First-principles data

DFT-r2SCAN run on RaCa₂(CO₃)₂F₂ [Cmcm, No. 63] finished: E_form = -2.84 eV atom⁻¹
DFT-r2SCAN run on MnCu5Sn2 [P4/mmm] finished: E_form = 0.05 eV atom⁻¹
r²SCAN+U run on CeCr(PO4)2 [P-3] finished: E_form = -2.89 eV atom⁻¹
DFT-r2SCAN run on ScZrTi [P-3m1, No. 164] finished: E_form = 0.08 eV atom⁻¹